First-principles data

When a Hf atom occupying a Ta lattice site (Hf_{Ta}) (next to 4 Nb and 4 Ta) in Nb2Ta3 [I4/mmm, No. 139] (sublattice concentration 1/15) is calculated with PBEsol, the density of electronic states g(E) within roughly 0.4 eV on either side of the Fermi level is 1.374 states/eV per atom.

We ran MN15-L on Cl5Fr2OW [I4mm, No. 107] and found that its density of electronic states g(E) within roughly 0.4 eV on either side of the Fermi level is 0.296 states/eV per atom.

When Co3Fe3Ni4 [P3m1, No. 156] is calculated with PBEsol, the density of electronic states g(E) within roughly 0.4 eV on either side of the Fermi level is 1.132 states/eV per atom, the electron spin polarization in an energy window around E_F is -37.94 % and the highest spin moment of any atom is 2.359 μB.

We ran PBEsol on neutral antisite As on the Ga sublattice (As_{Ga}) (site 1 of 2) in AsGa2In2N3 [Cm, No. 8] (periodic cell with 32 atoms) and found that its density of electronic states g(E) within roughly 0.4 eV on either side of the Fermi level is 0.148 states/eV per atom.

We ran HISS on neutral antisite Zr on the Pd sublattice (Zr_{Pd}) in PdSbZr [Pnma, No. 62] (periodic cell with 24 atoms) and found that its density of electronic states g(E) within roughly 0.4 eV on either side of the Fermi level is 0.404 states/eV per atom.

When AlS2Sn [R-3m, No. 166] is calculated with HLE17, the density of electronic states g(E) within roughly 0.4 eV on either side of the Fermi level is 0.177 states/eV per atom.

When Ag2La2O5 [C2/m, No. 12] is calculated with r2SCAN+D3(BJ)-ATM+SOC, the density of electronic states g(E) within roughly 0.4 eV on either side of the Fermi level is 0.213 states/eV per atom.

We ran r2SCAN+rVV10 on Ga substituting for Si (site 3 of 6) in GeSi3C [R3m] (1 in 18) and found that its density of electronic states g(E) within roughly 0.4 eV on either side of the Fermi level is 0.101 states/eV per atom.

We ran PBEsol on Ca3N [P6_3/mcm, No. 193] and found that its density of electronic states g(E) within roughly 0.4 eV on either side of the Fermi level is 0.551 states/eV per atom.

When a Pd atom occupying a Si lattice site (Pd_{Si}) (9-fold site) in Nb5Si3 [Fmmm, No. 69] (sublattice concentration 1/12) is calculated with PBEsol, the density of electronic states g(E) within roughly 0.4 eV on either side of the Fermi level is 0.429 states/eV per atom.

We ran LDA on a Se atom occupying a Te lattice site (Se_{Te}) in Sc7Te [Cmcm, No. 63] (sublattice concentration 1/4) and found that its density of electronic states g(E) within roughly 0.4 eV on either side of the Fermi level is 1.384 states/eV per atom.

When an Al atom occupying a Ge lattice site (Al_{Ge}) (4-fold site) in Ca2Ge3Pd4Sn [C222, No. 21] (sublattice concentration 1/9) is calculated with HSE06, the density of electronic states g(E) within roughly 0.4 eV on either side of the Fermi level is 0.364 states/eV per atom.

We ran r2SCAN on AuGaSc [P-6m2, No. 187] and found that its density of electronic states g(E) within roughly 0.4 eV on either side of the Fermi level is 0.444 states/eV per atom.

When a neutral O vacancy (V_{O}) (4-fold site) in InIrO6Sr2 [C2/m, No. 12] (periodic cell with 30 atoms) is calculated with PBEsol, the density of electronic states g(E) within roughly 0.4 eV on either side of the Fermi level is 0.510 states/eV per atom, the electron spin polarization in an energy window around E_F is -35.44 %, the total spin magnetic moment of the cell is 3.964 μB and the highest spin moment of any atom is 0.705 μB.

When Al8Co3NiRu4 [I4/mmm, No. 139] is calculated with r2SCAN-L, the density of electronic states g(E) within roughly 0.4 eV on either side of the Fermi level is 0.487 states/eV per atom.

When a neutral Ga vacancy (V_{Ga}) in GaScZn2 [P4/mmm, No. 123] (periodic cell with 32 atoms) is calculated with HSEsol, the density of electronic states g(E) within roughly 0.4 eV on either side of the Fermi level is 0.438 states/eV per atom.

When Al2LaY [Fm-3m, No. 225] is calculated with r2SCAN, the density of electronic states g(E) within roughly 0.4 eV on either side of the Fermi level is 0.392 states/eV per atom.

When a neutral Hf-on-Fe antisite in HfFeRhIn [F-43m] (32-atom cell) is calculated with PBEsol, the density of electronic states g(E) within roughly 0.4 eV on either side of the Fermi level is 0.555 states/eV per atom, the electron spin polarization in an energy window around E_F is 16.86 %, the total spin magnetic moment of the cell is 2.341 μB and the highest spin moment of any atom is 0.435 μB.

We ran BEEF-vdW on CrHfMo2N4 [Pm, No. 6] and found that its density of electronic states g(E) within roughly 0.4 eV on either side of the Fermi level is 0.364 states/eV per atom, its electron spin polarization in an energy window around E_F is -1.65 % and its highest spin moment of any atom is 2.314 μB.

We ran PBEsol on In6O [R-3m, No. 166] (remark: doubtful) and found that its density of electronic states g(E) within roughly 0.4 eV on either side of the Fermi level is 0.366 states/eV per atom.

We ran v2-sregTM on B20Na3 [Cmmm, No. 65] and found that its density of electronic states g(E) within roughly 0.4 eV on either side of the Fermi level is 0.088 states/eV per atom.

We ran LDA on Ag substituting for Zn in CaZnIn [P31m] (1 in 9) and found that its density of electronic states g(E) within roughly 0.4 eV on either side of the Fermi level is 0.607 states/eV per atom.

When Sn substituting for Bi in Fr3Bi [Fm-3m] (1 in 8) is calculated with PBEsol, the density of electronic states g(E) within roughly 0.4 eV on either side of the Fermi level is 0.578 states/eV per atom.

When an O atom occupying a B lattice site (O_{B}) in tetragonal BCr2 (with 25% oxygen) is calculated with PBEsol, the density of electronic states g(E) within roughly 0.4 eV on either side of the Fermi level is 0.940 states/eV per atom.

We ran PBEsol on a neutral S vacancy (V_{S}) in MnS2Zr6 [P31m, No. 157] (periodic cell with 27 atoms) and found that its density of electronic states g(E) within roughly 0.4 eV on either side of the Fermi level is 0.919 states/eV per atom and its highest spin moment of any atom is 0.000 μB.

We ran r2SCAN on BaOs4Sb12 [Im-3, No. 204] and found that its density of electronic states g(E) within roughly 0.4 eV on either side of the Fermi level is 0.724 states/eV per atom.

When C3CrTaZr [Imm2, No. 44] is calculated with HSE06, the density of electronic states g(E) within roughly 0.4 eV on either side of the Fermi level is 0.147 states/eV per atom, the electron spin polarization in an energy window around E_F is 22.91 % and the highest spin moment of any atom is 2.491 μB.

We ran HSE06 on a Ta atom occupying a Ti lattice site (Ta_{Ti}) in Cu4PtTi [F-43m, No. 216] (sublattice concentration 1/4) and found that its density of electronic states g(E) within roughly 0.4 eV on either side of the Fermi level is 0.302 states/eV per atom.

We ran LDA on a neutral Cu vacancy (V_{Cu}) (next to 12 Cu) in Cu7Rh [Fm-3m, No. 225] (periodic cell with 32 atoms) (remark: doubtful: the k-mesh, or the interpolation on it, may be too coarse) and found that its density of electronic states g(E) within roughly 0.4 eV on either side of the Fermi level is 0.501 states/eV per atom.

We ran PBEsol on Ag substituting for Mo in MoIr3 [P63/mmc] (1 in 6) and found that its density of electronic states g(E) within roughly 0.4 eV on either side of the Fermi level is 0.624 states/eV per atom.

We ran r2SCAN+SOC on a Ge atom occupying a C lattice site (Ge_{C}) (next to 1 Hf, 2 Nb and 3 Ta) in C5HfNb2Ta2 [C2/m, No. 12] (sublattice concentration 1/15) and found that its density of electronic states g(E) within roughly 0.4 eV on either side of the Fermi level is 0.313 states/eV per atom.

When Pt substituting for Au (5-fold site) in Sr2Au3Sn4Ge [C222] (1 in 9) is calculated with HISS, the density of electronic states g(E) within roughly 0.4 eV on either side of the Fermi level is 0.277 states/eV per atom.